Simulation summary

formula	case	method	remark	equilibrium charge state at EF = E_VBM of Si [e]	q at EF = E_CBM of Si [e]
H_i near the interfaces of the ZrO₂/SiO₂/Si(001) stack	1.6 Å deep in a-ZrO₂ from interface 3, the 2nd SiO₂/ZrO₂ interface, bonded to 1 O at q = +1, to 2 Zr at q = -1	TASK	one site in one model; shallow levels aren't counted; its depth differs with its charge	1	-1
extra oxygen atom in an interstitial position near the (001) Si/SiO₂ boundary (atomistic model 3)	host a-SiO₂, depth from interface 1: 2.4 Å, bonded neighbors: 2 Si at q = 0, 2 Si at q = -2	TASK	one site in one model; shallow levels aren't counted; the defect moves or rebonds away from this site; its depth differs with its charge	-1	-2
near-interfacial V_Si center in an Al₂O₃-on-Si(001) stack	0.4 Å into the Si from interface 2, the lower (001) face of Si against Al2O3, at a site bonded to 2 O + 2 Si	HSE06 hybrid DFT	one site in one model; shallow levels aren't counted; includes a wider rearrangement of the stack	0.00	-2
substitutional B on a threefold-coordinated Si site with three Si neighbors near the Si₂N₂O/Si(001) interface	distance from interface 2 into the Si: 1.0 Å	r2SCAN meta-GGA	one site in one model; shallow levels aren't counted	0.00	-1